MS2 run on rhombohedral CrFrTe2 (R-3m), at the lattice parameters of FrCrSe2 finished: maximum local spin moment = 2.939 Bohr magnetons